{"formula": "monoclinic Nb2PtS6", "sg": "C2/m", "xc": "rev-vdW-DF2", "V/N [A^3/atom]": 19.2}
{"formula": "orthorhombic CsF5KMoO", "sg": "Imm2", "case": "biaxially strained by -2% in the (010) plane", "xc": "DFT-HSE06", "V/N [A^3/atom]": 20.2}
{"formula": "tetragonal AsBiLa2", "sg": "P4/mmm", "xc": "HSE03", "V/N [A^3/atom]": 32.9}
{"formula": "Zr5Ga6", "sg": "Cmmm", "xc": "DFT-PBEsol", "V/N [A^3/atom]": 18.5}